r²SCAN predicts that MoCoZn2 (space group P4mm) has a formation energy from the elements of 0.0 eV/atom.
r²SCAN gives HfZrTiAl (space group I-4m2) a formation energy from the elements of -0.2 eV/atom.
r²SCAN+rVV10 predicts that AcZnI (space group P-3m1) has a formation energy from the elements of -1.0 eV/atom.
r²SCAN+rVV10 gives C14H12CdN4O2S2 (space group P-1) a formation energy from the elements of -0.1 eV/atom.
r²SCAN gives YRhSb (space group P-62m) a formation energy from the elements of -1.1 eV/atom.
r²SCAN gives LaIrGa6 (space group P4/mmm) a formation energy from the elements of -0.6 eV/atom.
r²SCAN gives TbSb2O4Cl (space group P4/mmm) a formation energy from the elements of -2.2 eV/atom.
r²SCAN+rVV10 gives Mg2Ga2SeS4 (space group P-3m1) a formation energy from the elements of -1.2 eV/atom.